Computed values

compound, case, method, remark, result
(101)-oriented α-cristobalite SiO2 with a single-silanol surface concentration of 4.9 × 10¹⁴ cm⁻², "O atom (in C3H11HfO6Ti; bonded to H and Hf; one of 2 alike) of the adsorbed product of the step Hf-O-H* + Ti(OMe)4 → Hf-O-Ti(OMe)3* + MeOH (earlier: HfCl4 binds at O-H and loses Cl as HCl, then H2O replaces the grafted group's Cl with OH, releasing HCl (three times)), coverage 0.61 × 10¹⁴ cm⁻²", HSE06 ΔSCF on r2SCAN+rVV10 geometries, not checked against measurements; the product may have lower forms, O 1s CLS relative to O coordinated to 2 H in an isolated H2O molecule -2.49 eV
SiO2 on (001) silicon under 1.5% in-plane biaxial compression, "O atom (bonded to 2 Si at 1.63 to 1.69 Å with an angle of 117°; 3.3 Å from the defect's centre; 0.5 Å into the Si from the interface) at a Si dangling bond (backed by three Si, a model of the Pb1 centre) (charge 0; spin moment 1 μB; 1.0 Å into the Si from the interface) in a stack", r2SCAN ΔSCF on HSE06 geometries, atoms' shifts narrowly missed their lab check; one small model of the interface; the mean of any spin-split line, defect-induced shift in the O 1s binding energy of the same atom -0.02 eV
a-InGaZnO4, "O atom (neighbours Zn at 2.09 Å (which has 5 O), Ga at 2.11 Å (5 O), In at 2.14 Å (5 O), In at 2.18 Å (5 O)), defect-free, melt-quenched sample 2", r2SCAN ΔSCF, not checked against measurements; a learned potential made the glass, XPS chemical shift ΔEb of the O 1s level relative to its mean in the defect-free film -0.35 eV
La-doped HfO2/SiO2 dielectric stack on the (001) surface of silicon, O atom (bonded to 2 Si at 1.65 to 1.68 Å with an angle of 131°; 3.2 Å from the defect's centre; 1.4 Å into the amorphous SiO2 from the Si/SiO2 interface at the channel's upper face) at a Si dangling bond (backed by three Si) (charge 0; spin moment 1 μB; 0.7 Å into the Si from the Si/SiO2 interface at the channel's upper face) in a stack, r2SCAN ΔSCF on HSE06 geometries, atoms' shifts narrowly missed their lab check; one small model of the interface; the mean of any spin-split line, O 1s core-level shift (CLS) referenced to the mean binding energy within the a-SiO2 on the channel's upper side in the absence of the defect -0.92 eV
amorphous Al2O3 on amorphous InGaZnO4, O atom (bonded to 2 Ga at 1.92 to 1.93 Å and 2 Zn at 1.97 to 2.01 Å; 3.5 Å into the amorphous InGaZnO4 from the interface) in a stack, PBEsol ΔSCF on HSE06 geometries, atoms' shifts narrowly missed their lab check; one small model of the interface, "O 1s core-electron binding energy shift (ΔCEBE), with the a-InGaZnO4 interior average set to zero 1.32 eV; initial-state contribution to the O 1s core-level shift relative to the mean line inside the amorphous InGaZnO4 1.04 eV; O 1s final-state shift vs. the mean BE inside the a-InGaZnO4 layer 0.28 eV"
corundum (aluminum oxide), "Si dopant on an Al site (Si_Al), charge +1, atom: O with 1 Si at 1.76 Å and 3 Al at 1.90 to 2.10 Å, 1.8 Å from the defect", r2SCAN ΔSCF, such values missed their lab check, O 1s binding energy shift with respect to the pristine bulk 0.83 eV; initial-state O 1s binding-energy shift with respect to the pristine crystal 0.95 eV; final-state contribution to the O 1s core-level shift relative to the perfect crystal -0.12 eV
"In-Ga-Zn oxide (amorphous, 1:3:6 metal atomic ratio)", "O atom (of a hydroxyl; neighbours Zn at 2.00 Å (which has 4 O), Zn at 2.12 Å (5 O), Zn at 2.19 Å (5 O); H at 0.990 Å; 0.99 Å from the defect) at interstitial H (charge +1; as a hydroxyl; nearest metals Zn at 2.4 Å, Zn at 2.5 Å, Zn at 2.6 Å, Zn at 2.8 Å and Zn at 2.9 Å)", LAK ΔSCF on r2SCAN geometries, "a learned potential made the glass; includes a lasting rearrangement of the glass; without the cell's charged background, about 0.2 eV higher per unit of positive charge", XPS chemical shift ΔEb of the O 1s level relative to its mean in the defect-free film 1.38 eV
"In-Ga-Zn oxide (amorphous, 5:1:3 metal atomic ratio)", "O atom (neighbours Zn at 1.97 Å (which has 4 O), Zn at 2.03 Å (4 O), In at 2.14 Å (5 O), In at 2.19 Å (5 O)), defect-free, melt-quenched sample 3", LAK ΔSCF on r2SCAN geometries, not checked against measurements; a learned potential made the glass, XPS chemical shift ΔEb of the O 1s level relative to its mean in the defect-free film 0.08 eV
amorphous In-Ga-Zn oxide (In:Ga:Zn = 2:1:3), "O atom (of a hydroxyl; neighbours Zn at 2.03 Å (which has 4 O), In at 2.16 Å (5 O), In at 2.41 Å (6 O); H at 1.019 Å; 1.02 Å from the defect) at interstitial H (charge +1; as a hydroxyl; nearest metals Zn at 2.4 Å, Zn at 2.4 Å, In at 2.7 Å, In at 2.8 Å and In at 2.8 Å)", HSE06 ΔSCF on r2SCAN geometries, "a learned potential made the glass; without the cell's charged background, about 0.2 eV higher per unit of positive charge", XPS chemical shift ΔEb of the O 1s level relative to its mean in the defect-free film 0.89 eV
amorphous ternary oxide containing indium and zinc in a mole ratio of 2 to 1, "O atom (neighbours Zn at 2.00 Å (which has 4 O), Zn at 2.01 Å (4 O), In at 2.15 Å (6 O), Zn at 2.20 Å (5 O)), defect-free, melt-quenched sample 2", HSE06 ΔSCF on r2SCAN geometries, not checked against measurements; a learned potential made the glass, XPS chemical shift ΔEb of the O 1s level relative to its mean in the defect-free film -0.09 eV
amorphous In-Zn oxide (In:Zn = 1:5), O atom (of those within 4 Å) whose 1s level changes most at an O vacancy holding one H (charge -1; with two electrons trapped on metals), r2SCAN ΔSCF, "not checked against measurements; a learned potential made the glass; without the cell's charged background, about 0.2 eV higher per unit of positive charge; most sites may ionize in a larger cell; most sites are probably less stable than at charge +1", "O 1s XPS binding-energy shift from the element's mean in the defect-free film (5-site average) -0.40 eV; ΔBE(O 1s) relative to the O mean in the defect-free film (min of 5 sites) -0.79 eV; highest of 5 site-resolved oxygen 1s binding-energy shifts, with the oxygen mean in the defect-free film taken as zero -0.11 eV"
amorphous La2O3 on amorphous HfO2, O atom (bonded to 4 La at 2.33 to 2.57 Å; 5.7 Å into the amorphous La2O3 from the interface) in a stack, r2SCAN ΔSCF on HSE06 geometries, atoms' shifts narrowly missed their lab check; one small model of the interface, "O 1s core-electron binding energy shift (ΔCEBE), with the a-La2O3 interior average set to zero -0.07 eV"
"In-Ga-Zn oxide (amorphous, 5:1:6 metal atomic ratio)", "O atom (of a hydroxyl; neighbours In at 2.16 Å (which has 6 O), Zn at 2.16 Å (5 O), Zn at 2.18 Å (5 O); H at 0.966 Å; 0.97 Å from the defect) at interstitial H (charge +1; as a hydroxyl; nearest metals Zn at 2.6 Å, Zn at 2.6 Å, In at 2.6 Å, Zn at 2.8 Å and Zn at 2.8 Å)", r2SCAN ΔSCF, "a learned potential made the glass; includes a lasting rearrangement of the glass; without the cell's charged background, about 0.2 eV higher per unit of positive charge", XPS chemical shift ΔEb of the O 1s level relative to its mean in the defect-free film 1.22 eV
Al2O3 on (0001) Al0.25Ga0.75N, O atom (bonded to 2 Al at 1.71 to 1.72 Å with an angle of 137°; 5.1 Å from the defect's centre; 1.5 Å into the amorphous Al2O3 from the interface at the N face (000-1) of Al0.25Ga0.75N) at an O vacancy (charge 0; 1.1 Å into the amorphous Al2O3 from the interface at the N face (000-1) of Al0.25Ga0.75N) in a stack, r2SCAN ΔSCF on HSE06 geometries, atoms' shifts narrowly missed their lab check; one small model of the interface; the glass has partly ordered; atoms move off their sites, O 1s binding energy shift relative to the average inside the defect-free amorphous Al2O3 -1.25 eV
amorphous ternary oxide containing indium and zinc in a mole ratio of 1 to 1, "O atom (neighbours In at 2.06 Å (which has 5 O), In at 2.14 Å (5 O), In at 2.19 Å (6 O); 3.16 Å from the defect) at an O vacancy (charge 0; the missing O was bonded to 3 In and 1 Zn; nearest metals In at 2.0 Å, In at 2.4 Å, Zn at 2.6 Å, In at 2.8 Å and Zn at 3.4 Å)", LAK ΔSCF on r2SCAN geometries, not checked against measurements; a learned potential made the glass, XPS chemical shift ΔEb of the O 1s level relative to its mean in the defect-free film -0.46 eV
(001)-oriented monoclinic HfO2 between (001)-oriented TaN electrodes, O atom (bonded to 3 Hf at 2.00 to 2.12 Å; 3.4 Å into the monoclinic HfO2(001) from the electrode's outer plane) in a stack, LAK ΔSCF on r2SCAN geometries, "atoms' shifts narrowly missed their lab check; one small model of the interface; the stack has a lower, rebuilt form; the shift's zero is unsure by a few tenths of an eV", "EB − ⟨EB⟩ for O 1s (average taken in monoclinic HfO2(001), 3–5.5 Å from the metal) -0.41 eV"